First-principles data

Compound & Symmetry & System & Functional & Remark & Result & expt. \\
\hline
Y$_{2.167}$Sc$_{3.833}$WO$_{12}$ & R-3, no. 148 & random solid solution & DFT-r2SCAN & - & mixing energy 14.0 meV/atom; interaction parameter 0.193 eV per shared site; density 5.33 g/cm³; volume above Vegard's law 0.5 % & - \\
trirutile Ta$_{2}$ZnO$_{6}$ & - & V$_\text{O}$ defect, site 4f at 0.31 0.31 0 & r²SCAN with HSE06 band edges & further charges may be stable & zero phonon line (hole capture at charge 0) 2.95 eV; relaxation energy (hole capture at charge 0) 1.52 eV; mean phonon energy (hole capture at charge 0) 39 meV; lower bound on the Huang Rhys factor (hole capture at charge 0) 39.1; classical barrier to nonradiative capture (hole capture at charge 0) 0.34 eV; emission peak if radiative (hole capture at charge 0) 1.43 eV & - \\
Zr$_{6}$O$_{11}$(010) & Pmm2, no. 25 & Zr$_{3}$O$_{5}$ termination above Zr$_{3}$O$_{6}$, from the bulk band edges & DFT-r2SCAN & - & electron affinity 2.4 eV & - \\
Ba$_{2}$GeO$_{4}$ & P2$_{1}$/c, no. 14 & Ho$_\text{Ba}$ defect, site 4e at 0.04 -0.0 0.3 & DFT-HSE06 & 4f levels left out & transition level above valence band (+1/-1) 4.26 eV; transition level below conduction band (+1/-1) 1.57 eV & - \\
CrAu4 & I4/m & neutral Cr vacancy, Cr-rich & DFT-r2SCAN & - & defect formation energy 0.8 eV & - \\
monoclinic HfO$_{2}$ & P2$_{1}$/c, no. 14 & Al$_\text{i}$ diffusion, charge state +3 & DFT-HSE06 & - & migration barrier (within the (1 0 0) plane) 2.49 eV & - \\
zinc blende GaSb & - & V$_\text{Sb}$–Be$_\text{Ga}$ & DFT-HSE06 & the host may rearrange around Be_Ga–v_Sb(-2); v_Sb(-1) can rearrange into a lower defect; v_Sb can rearrange into a lower defect & binding energy (positive if they attract) (Be_Ga(-1) + v_Sb(-1) → Be_Ga–v_Sb(-2)) 0.08 eV & - \\
ZnGaInO$_{4}$ & P2/m, no. 10 & Zn$_\text{Ga}$–N$_\text{O}$, an ordered alloy & DFT-HSE06 & the host may rearrange around N_O–Zn_Ga(+4); N_O–Zn_Ga(+4) may not be converged; N_O–Zn_Ga(+3) may not be converged & transition level above valence band (+4/+3) 0.58 eV; transition level below conduction band (+4/+3) 2.40 eV & - \\
Au3ScO6 & P-1 & C on O's site, site 2i at 0.18 0.14 0.65 & r²SCAN with HSE06 band edges & further charges may be stable & zero phonon line (hole capture at charge -1) 1.57 eV; relaxation energy (hole capture at charge -1) 0.36 eV; mean phonon energy (hole capture at charge -1) 58 meV; classical barrier to nonradiative capture (hole capture at charge -1) 1.03 eV; emission peak if radiative (hole capture at charge -1) 1.22 eV; emission width at 300 K (hole capture at charge -1) 0.38 eV & - \\
Ga$_{2}$ZnSe$_{4}$ & P-42m, no. 111 & Pm$_\text{Zn}$ defect & DFT-HSE06 & 4f levels left out & transition level above valence band (+1/0) 2.15 eV; transition level below conduction band (+1/0) 0.02 eV & - \\
Y$_{3}$La$_{2}$Si$_{4}$(010) & P2$_{1}$/c, no. 14 & LaY termination above Si & DFT-r2SCAN & - & outer atoms move out from slab middle (La) -0.22 Å; outer atoms move out from slab middle (Y) -0.12 Å & - \\
2H-AlN & - & O$_\text{N}$–Mg$_\text{Al}$ & DFT-r2SCAN & - & lowest energy found relative to the nearest pair (charge 0, 3.08 Å apart) 0.67 eV; lowest energy found relative to the nearest pair (charge 0, 3.64 Å apart) 0.69 eV; lowest energy found relative to the nearest pair (charge 0, 4.37 Å apart) 0.69 eV & - \\
ZnMo2O7 & P21 & Al on Zn's site & r²SCAN with HSE06 band edges & further charges may be stable & zero phonon line (hole capture at charge 0) 3.48 eV; relaxation energy (hole capture at charge 0) 0.85 eV; mean phonon energy (hole capture at charge 0) 90 meV; lower bound on the Huang Rhys factor (hole capture at charge 0) 9.5; classical barrier to nonradiative capture (hole capture at charge 0) 2.04 eV; emission peak if radiative (hole capture at charge 0) 2.64 eV & - \\
B1 LaS(111) & - & S termination above La & r²SCAN+rVV10 & - & work function 5.3 eV & LaS (phase not stated): work function = 4.15 eV (1700 K, thermionic emission) \\
Cd4Te3S & Pmn21 & S on Cd's site, site 2a at 0 0.83 0.46, in the growth that favours it most & r²SCAN+rVV10 with HSE06 band edges & further charges may be stable & formation energy with Fermi level at valence band top (charge +2) 2.15 eV; formation energy with Fermi level at valence band top (charge +1) 2.02 eV; formation energy with Fermi level at valence band top (charge 0) 2.30 eV; formation energy with Fermi level at valence band top (charge -1) 3.45 eV; formation energy with Fermi level at valence band top (charge -2) 4.51 eV & - \\
MnF$_{4}$(110) & I4$_{1}$/a, no. 88 & 2 F termination above half a layer of F, half a layer of F and 2 Mn, from the bulk band edges & DFT-HSE06 & - & electron affinity 8.5 eV & - \\